When K3Pd2H4 in Cmcm is calculated with r2SCAN, the nearest neighbours (Pd–H) is 1.79 Å and the nearest neighbours (K–H) is 2.74 Å.
We ran r2SCAN on tetragonal W-Ru compound W8Ru in I4/mmm, no. 139 and found that its absorption of a small sphere in water (400 to 700 nm) is 11 μm²/μm³ and its absorption of a small sphere in water (700 to 1350 nm) is 4.6 μm²/μm³.
We ran r2SCAN+rVV10 on triclinic CH6CaN2O10Re2 in P-1, no. 2 and found that its field gradient Vzz (Ca) is 0.75 ×10²¹ V/m², its field gradient's asymmetry (Ca) is 0.67, its quadrupole coupling size (Ca) is 0.742 MHz, its highest NQR line (Ca) is 0.152 MHz, its field gradient Vzz (C) is 3.92 ×10²¹ V/m² and its field gradient's asymmetry (C) is 0.10.
When Pd5Cu6Au in Immm is calculated with r2SCAN, the electrons per atom (filled shells, Pd 4d) is 9.5, the band centre from the Fermi level (filled shells, Pd 4d) is -2.52 eV, the electrons per atom (filled shells, Cu 3d) is 9.8, the band centre from the Fermi level (filled shells, Cu 3d) is -2.05 eV, the electrons per atom (filled shells, Au 5d) is 9.7 and the band centre from the Fermi level (filled shells, Au 5d) is -4.64 eV.
When trigonal IrTeSe in P3m1, no. 156 is calculated with r2SCAN+rVV10, the unscreened plasma energy of free electrons is 4.70 eV, the least unscreened plasma energy over polarisations is 3.74 eV, the lowest plasmon is 9.27 eV, the sunlight absorbed by an opaque piece is 47 %, the daylight through a 10 nm film is 38 % and the width of hyperbolic range is 0.00 eV.
We ran r2SCAN on ScZr5Al2 in Pbam and found that its elastic constant (C11) is 176 GPa, its elastic constant (C12) is 33.9 GPa, its elastic constant (C13) is 70.4 GPa, its elastic constant (C22) is 181 GPa, its elastic constant (C23) is 71.9 GPa and its elastic constant (C33) is 144 GPa.
We ran r2SCAN on orthorhombic Au8In2Ge (gold indium germanide) in Immm, no. 71 and found that its resistivity times mean free path along worst axis is 20.7 ×10⁻¹⁶ Ω m².
We ran r2SCAN+rVV10 shifted to the HSE06 gap on triclinic C8H10MnN12 in P-1, no. 2 and found that its calculated onset above band gap is 1.02 eV, its onset of direct absorption at 10 per μm is 4.38 eV, its direct absorption at 589 nm is 0.00 per μm and its efficiency of an ideal solar cell 0.5 μm thick by direct absorption is 1.6 %.
When TiRhAu in Imm2 is calculated with r2SCAN, the elastic constant (C11) is 230 GPa, the elastic constant (C12) is 194 GPa, the elastic constant (C13) is 130 GPa, the elastic constant (C22) is 226 GPa, the elastic constant (C23) is 158 GPa and the elastic constant (C33) is 232 GPa.
When C6H6KLiO7 in P-1 is calculated with r2SCAN+rVV10 shifted to the HSE06 gap, the refractive index at 589 nm (at 20° from a) is 1.55, the refractive index at 589 nm (at 21° from b) is 1.60 and the refractive index at 589 nm (at 25° from c) is 1.68.
We ran r2SCAN+U on monoclinic Cs2Sr2NpO6 (cesium strontium neptunium oxide) in C2/m, no. 12 and found that its electrons per atom (filled shells, O 2p) is 4.9 and its band centre from the valence band top (filled shells, O 2p) is -1.50 eV.
When tetragonal Pt-Ni-Al compound Pt2NiAl in I4/mmm, no. 139 is calculated with r2SCAN, the resistivity times mean free path along worst axis is 11.6 ×10⁻¹⁶ Ω m² and the spin polarisation of current is 50 %.
When MnNiRhPt in Pmmm is calculated with r2SCAN, the states at the Fermi level is 0.69 per eV per atom.
We ran r2SCAN on the 193Ir nuclear gamma resonance (NGR) spectrum of orthorhombic Ta-Nb-Ir compound Ta3Nb3Ir2 in Pmm2, no. 25 and found that its mean isomer shift against Ir metal is 1.51 mm/s.
When triclinic NaLi2Mn(CO3)(PO4) in P-1, no. 2 is calculated with HSE06, the calculated least direct gap is 5.40 eV.
We ran r2SCAN on rhombohedral Th-Au compound Th3Au4 in R-3, no. 148 and found that its mean Bader charge (Th) is 1.83 e and its mean Bader charge (Au) is -1.37 e.